{"compound": "melt-quenched amorphous InGaZnO4 (quench rate 270 K/ps)", "system": "In atom (bonded to 6 O at 2.03 to 2.27 Å), no defects, quench #3", "method": "LAK on r²SCAN geometries", "remark": "such values missed their lab check, which had only other elements; a learned potential made the glass", "indium-115 quadrupolar coupling C_Q [MHz]": 233}
{"compound": "gaseous YH2⁺", "system": "singlet, cation of: yttrium dihydride", "method": "ωB97X-D3(BJ)", "Y–H interatomic distance (central atom to ligand) [angstrom]": 1.886, "H–Y–H angle [°]": 109}
{"compound": "bulk Si (Fd-3m) containing N_Si defects at a site fraction of 1.85% (9.2×10²⁰ cm⁻³)", "system": "non-SOC calculation, ordered array of charge-neutral dopants, undoped r2SCAN cell parameters, dopant point group 3m", "method": "DFT-r2SCAN", "remark": "not checked against measurements; another form is close in energy, and other methods may prefer it", "N contribution to the conduction band minimum [%]": 2.0, "exchange splitting of the conduction band minimum (minority minus majority spin) [eV]": 0.087}
{"compound": "reaction FeO(OH)(g) + e⁻ → FeO⁺(g) + OH(g) + 2e⁻", "method": "PBE0-D3(BJ)//ωB97X-D3(BJ)", "remark": "not checked against measurements; a ground state's spin is unsure", "thermodynamic threshold energy at 0 K [eV]": 12.38}
{"compound": "α-cristobalite SiO2(101) with 4.9 single silanols per nm²", "system": "C atom (bonded to H, 2 C and Y; one of 15 alike) of intact adsorbed YCp3, coverage 0.61 per nm²", "method": "r²SCAN ΔSCF on r²SCAN+rVV10 geometries", "remark": "not checked against measurements", "core-level C 1s binding-energy shift (relative to C bonded to H, 2 C and Y in gaseous YCp3) [eV]": -0.52, "initial-state part of the C 1s shift (relative to C bonded to H, 2 C and Y in gaseous YCp3) [eV]": 0.02, "final-state (screening) part of the C 1s shift (relative to C bonded to H, 2 C and Y in gaseous YCp3) [eV]": -0.54}
{"compound": "CH2 adsorbed on the Ru(0001) surface precovered with 6.9 × 10^14 CH3/cm²", "system": "slab cell with a surface area of 1.02 nm²", "method": "r²SCAN+rVV10//rev-vdW-DF2", "remark": "the same calculation in rev-vdW-DF2 missed its lab check on clean surfaces", "formation energy w.r.t. CH4(g) + H2(g) [eV]": 1.07, "shift in adsorption energy vs. the clean surface (positive if weaker) [eV]": 0.70}
{"compound": "(2×1)-reconstructed Si(100) surface with each dimer atom capped by one F", "system": "surface F atom (bonded to Zr of the adsorbate; 0.3 Å below the adsorbate-free surface's top heavy atom) beside reacted ZrCl4 (split into Cl3FZr (with F from the slab, on F) and Cl (on Si)), surface concentration Γ = 0.85 nm⁻²", "method": "PBEsol ΔSCF on r²SCAN+rVV10 geometries", "remark": "its lab check passed, but had no case like this; other products may be lower", "binding energy Eb of the fluorine 1s level with respect to the vacuum level of the surface without adsorbates (calibrated to one measured line) [eV]": 690.60}
{"compound": "gaseous RhCl3⁻", "system": "quartet, anion of: rhodium trichloride", "method": "B2GP-PLYP-D3(BJ)//ωB97X-D3(BJ)", "remark": "a ground state's spin is unsure", "relative electronic energy of the doublet state (quartet = 0) [eV]": 0.08}
{"compound": "C2H5(ads) → CH3CH(ads) + H(ads) on TiSi(210) (Si termination, b < c < a setting)", "method": "r²SCAN+rVV10//rev-vdW-DF2", "remark": "the same calculation in rev-vdW-DF2 missed its lab check; the barrier may be too low, as DFT didn't follow the whole path", "activation barrier relative to the adsorbed reactant [eV]": 0.68}
{"compound": "ion-pair dissociation of gaseous BeF into Be⁺ and F⁻ by electron impact", "method": "B2GP-PLYP-D3(BJ)//ωB97X-D3(BJ)", "remark": "not checked against measurements", "thermodynamic threshold energy at 0 K [eV]": 11.49}
{"compound": "4H-SiC", "space_group": "P63mc", "system": "Fe on Si's site, 4H polytype, hexagonal (h) Si site, charge -1, 5 unpaired electrons, no free-carrier scattering, 1e20 defects/cm³", "method": "r²SCAN + T-matrix and Boltzmann transport", "remark": "this method missed its lab check on dopants that give free carriers; the defect's scattering is probably a little low; leaves out scattering by the defect's spin or reorientation", "lattice thermal conductivity perpendicular to the c axis at 300 K [W/(m K)]": 238, "lattice thermal conductivity along the c axis at 300 K [W/(m K)]": 210}
{"compound": "reaction Ni(acac)2* + H* → Ni(acac)* + Hacac* on Ni/Si-terminated NiSi(111)", "system": "Hacac: acetylacetone (enol), acac: acetylacetonate", "method": "harmonic transition-state theory on r²SCAN+rVV10//rev-vdW-DF2", "remark": "the same calculation in rev-vdW-DF2 missed its lab check on barriers; an adsorbed state has a lower form, perhaps behind a barrier; only an estimate, as no saddle converged", "200 °C forward rate constant per site at unit coverages, log10(k/s⁻¹)": 1.2, "300 °C forward rate constant per site at unit coverages, log10(k/s⁻¹)": 3.1, "400 °C forward rate constant per site at unit coverages, log10(k/s⁻¹)": 4.4}